Ti3TaSi4 (001) in Pm by DFT (r2SCAN) → surface formation energy 1.87 J/m^2
Ir3CuBe4 (211) in Im-3m by DFT (r2SCAN) → surface formation energy 2.78 J/m^2
Mg6TiO8 in Fm-3m, (211) surface by DFT (r2SCAN) → surface formation energy 2.05 J/m^2
MnCoSb2 (10-11) in P-3m1 by DFT (r2SCAN) → surface formation energy 1.02 J/m^2
ZrPt12 in I4/mmm, (110) surface by DFT (r2SCAN) (remark: perhaps lowered by a distortion) → surface formation energy 1.26 J/m^2
Rb4K4Hg3CdTe4 (221) in P4mm by r²SCAN+rVV10 → surface formation energy 0.30 J/m^2
La2Y5Hf6N15 (001) in Cm by DFT (r2SCAN) → surface formation energy 1.46 J/m^2
Ca3Ag8BeV16O48 (001) in P1 by DFT-PBEsol (remark: perhaps lowered by a distortion) → surface formation energy 0.56 J/m^2
FeB-type YPt (101) by DFT (r2SCAN) → surface formation energy 1.31 J/m^2
Ag15Ta14O42 in P-1, (110) surface by DFT (r2SCAN) (remark: perhaps lowered by a distortion) → surface formation energy 0.80 J/m^2
Al2GeSe in I-42d, (110) surface by r²SCAN+rVV10 → surface formation energy 0.85 J/m^2
ordered K0.25Na0.75 (10-10) in P63/mmc by DFT (r2SCAN) → surface formation energy 0.16 J/m^2
KAg2SbS4 (001) in I-42m by r²SCAN+rVV10 (remark: may be polar) → surface formation energy 0.72 J/m^2
LuCuZnSe3 (10-11) in R3m by DFT (r2SCAN) (remark: perhaps lowered by a distortion) → surface formation energy 0.63 J/m^2
SrNd3Os4Si12 (310) in Imm2 by DFT (r2SCAN) → surface formation energy 1.51 J/m^2
CaAl12O19 (10-10) in P63/mmc by DFT (r2SCAN) → surface formation energy 2.11 J/m^2
Ag4Hg3Sn2Se9 (010) in P1 by r²SCAN+rVV10 (remark: perhaps lowered by a distortion) → surface formation energy 0.37 J/m^2
ReGaSi (110) in P4/nmm by DFT (r2SCAN) → surface formation energy 2.15 J/m^2
Ru5Si in P-62m, (11-21) surface by DFT (r2SCAN) → surface formation energy 2.51 J/m^2
W3Te2Se4 (001) in Cmcm by r²SCAN+rVV10 → surface formation energy 0.19 J/m^2
Ti2Pb2N (0001) in P-3m1 by DFT (r2SCAN) → surface formation energy 0.08 J/m^2
Nd(NH2SO3)3·2H2O in P-1, (10-1) surface by r²SCAN+D4 (remark: perhaps lowered by a distortion) → surface formation energy 0.32 J/m^2
CuBe2AlTe4 (110) in I-42m by r²SCAN+rVV10 → surface formation energy 0.55 J/m^2
Zn5Ni24VO30 (20-1) in C2/m by r²SCAN+U → surface formation energy 1.38 J/m^2
VMnFeSi (110) in F-43m, spin-paired calculation by DFT (r2SCAN) → surface formation energy 3.22 J/m^2
Ni13Pd4PtIn6N4 (100) in P4/mmm, spin-paired calculation by DFT (r2SCAN) → surface formation energy 1.35 J/m^2
Pd8Au7In3 (010) in Amm2 by r²SCAN+rVV10 → surface formation energy 1.62 J/m^2
Tl4MoO5 in P213, (210) surface by DFT (r2SCAN) → surface formation energy 0.13 J/m^2
TiF4 (01-1) in P1 by r²SCAN+U+rVV10 → surface formation energy 0.20 J/m^2
Sr3La5Al4Hf4O24 (11-20) in R3 by DFT (r2SCAN) → surface formation energy 1.27 J/m^2
Al3BN4 (102) in I-42m by DFT (r2SCAN) → surface formation energy 2.21 J/m^2
Ti4Os5Ge in P21/m, (102) surface by DFT (r2SCAN) → surface formation energy 2.99 J/m^2